| Crystal | Symmetry | System | Theory | Remark | Result |
|---|---|---|---|---|---|
| HfCl4/hexagonal La2O3(0001) (clean) | - | associative (non-dissociative) adsorption at 0.83 nm⁻² | r2SCAN+rVV10 | - | deformation energy of the surface 1.33 eV; deformation energy of the adsorbate 2.28 eV; interaction energy of the deformed adsorbate and surface -6.51 eV; nonlocal dispersion term of the adsorption energy -0.53 eV; zero-point energy change on adsorption 0.02 eV; highest harmonic wavenumber of the adsorbate 353 cm-1 |
| random bcc W0.75Re0.25 alloy | - | - | DFT-r2SCAN | - | lattice constant a 3.150 Å; mean Re-Re bond length 2.757 Å; mean Re-W bond length 2.723 Å; mean W-W bond length 2.728 Å |
| aqueous cleavage of the Si-O bond of Si(OSiH3)2F-OSiH3 (a cluster model of SiO2) by water (helped by NH4⁺) | - | 3 additional explicit water molecules, 1 M etchant, associative mechanism | ωB97M-V/C-PCM//B3LYP-D4 | this method missed its lab check | Gibbs energy barrier at 25 °C (largest rise from the reactants or any minimum reached first) 81.7 kJ/mol; log10 of the Eyring rate per bond in s⁻¹ (25 °C, 1 mol/L of etchant) -1.5 |
| NH* dissociation into H* and N* on Ru(0001) with 9.8 preadsorbed NH per nm² | - | surface cell area 1.02 nm² | rev-vdW-DF2 | this method missed its lab check on clean surfaces' barriers; the layer rearranges into a higher form than its reference, and a lower one may exist | activation barrier from the adsorbed reactant 1.17 eV; reverse activation barrier from the separately adsorbed products 0.80 eV; energy of the transition state less that on the clean surface, both relative to the gas 1.17 eV |
| baddeleyite-type hafnium dioxide | - | interstitial ruthenium atom, most stable geometry for each charge state | DD-r2SCAN | the supercell may bias an open shell's anisotropy; not checked against measurements | lowest principal value of the elastic dipole (positive if it expands the crystal) (charge +1, Fermi level at the valence band top) 4.2 eV; middle principal value of the elastic dipole (positive if it expands the crystal) (charge +1, Fermi level at the valence band top) 12.1 eV; highest principal value of the elastic dipole (positive if it expands the crystal) (charge +1, Fermi level at the valence band top) 17.3 eV |
| electron-impact ion-pair formation from gas-phase SbHF giving SbF⁺ and H⁻ | - | - | CCSD(T)//ωB97X-D3(BJ) | not checked against measurements | thermochemical threshold energy at 0 K 10.40 eV |
| layered hexagonal Al0.67Sc0.33N co-doped with 2.08 cat% Mg and 2.08 cat% Hf, held flat | - | no applied stress, one SQS realization with cell contents Al30Sc16HfMgN48 | DFT-PBEsol | not checked against measurements | energy relative to the wurtzite phase 29.3 meV per formula unit |
| TaP (tantalum monophosphide) | I4_1md | suspended 0.41 nm diameter [110]-oriented nanowire, 4-atom Ta2P2 repeat unit | DFT-r2SCAN | this method missed its lab check on elements' work functions; magnetic here, unlike the bulk, perhaps spuriously | work function 4.52 eV |
| an O vacancy near the interface of SiO2 on the polar faces of GaN | - | 4.1 Å into the amorphous SiO2 from interface 2, the N face, (000-1), of GaN against SiO2, at a site bonded to 2 Si | DFT-HSE06 | one site in one model | net spin moment (charge state +1) 1 μB; shortest distance across the vacancy, Si-Si (charge state +1) 2.74 Å; largest Hirshfeld spin of one atom, on Si (charge state +1) 0.30 μB |
| α-PbO2-type TiO2 with 1 Pb for Ti and 1 O vacancy in 12 formula units | - | lowest arrangement found, stress-free | DFT-PBEsol | the same calculation in r2SCAN+rVV10 missed its lab check; the rutile cell is partly reconstructed; the rutile cell can't hold a distortion that may lower it; the α-PbO2-type cell is partly reconstructed; these methods wrongly put other TiO2 phases below rutile; the α-PbO2-type cell's phonons weren't tested | energy relative to the rutile phase -44.7 meV per formula unit |
| β-Si3N4(0001) with a mixed termination of 6.0 NH and 6.0 F per nm² | - | etch step (*N)2(*NH)SiF + HF(g) + HF(g) → (*N)2SiF2···*NH2 + HF(g) (HF adding across the Si-N back bond (to *NH), with a second HF as the proton's relay), 1.50 nm² surface cell | transition-state theory on HSE06-D3(BJ)//r2SCAN+rVV10 with a ωB97M-V cluster correction | r2SCAN+rVV10 missed its lab check on barriers; a lower path may exist | log10 of the rate constant of crossing the barrier in s⁻¹ (from the adsorbed state, 25 °C) -8.6; log10 of the rate constant of crossing the barrier in s⁻¹ (from the adsorbed state, 250 °C) -0.6; log10 of the rate constant of crossing the barrier in s⁻¹ (from the adsorbed state, 600 °C) 3.5 |
| otherwise H-covered Si0.5Ge0.5(001)-2×1 | - | reaction Cl* + H* → HCl(g) (recombinative desorption) at neighbouring atoms of two dimers in one row (Si-Cl and Si-H), 2.46 nm² cell | r2SCAN+rVV10 | not checked against measurements; one random arrangement of the alloy | reaction energy (to the separated products) 3.19 eV; reaction energy (to the adsorbed products, before desorption) 2.94 eV; desorption energy of the gaseous product 0.26 eV |
| amorphous InGaZnO4 of low density (4.75 g/cm³) | - | O atom (bonded to 2 Ga and 1 Zn; 2.83 Å from the defect) at an O vacancy holding one H (charge +1; as H on metal; the missing O was bonded to 2 In and 1 Ga; nearest metals Ga at 1.7 Å, In at 2.0 Å, In at 2.4 Å, Ga at 3.3 Å and Zn at 3.8 Å) | HSE06 on r2SCAN geometries | such values missed their lab check; a learned potential made the glass; the sign means little, as η is near 1 | quadrupole coupling C_Q of ¹⁷O -4.95 MHz |
| GaAs | P63mc | I2 stacking fault on (0001), repeated every 53 Å | HSE06 on r2SCAN geometries | a shift away from the gap comes only from the repetition; may be wrong, to judge by measurements | calculated band gap narrowing 0.002 eV; valence band edge relative to the perfect crystal's -0.009 eV; conduction band edge relative to the perfect crystal's -0.011 eV |
| an isolated pair of neutral Mg and In atoms | - | lowest electronic state found, relative to the separate atoms | scalar-relativistic Hartree-Fock | not checked against measurements | interaction energy (1.1 Å apart) 67.75 eV; interaction energy (1.2 Å apart) 44.78 eV; interaction energy (1.3 Å apart) 30.50 eV; interaction energy (1.4 Å apart) 21.36 eV; interaction energy (1.5 Å apart) 15.30 eV; interaction energy (1.6 Å apart) 11.14 eV |
| gas-phase DEA reaction TaO2Br + e⁻ → TaOBr + O⁻ | - | - | CCSD(T)//ωB97X-D3(BJ) | not checked against measurements; a ground state's spin is unsure | thermochemical threshold energy at 0 K 5.65 eV |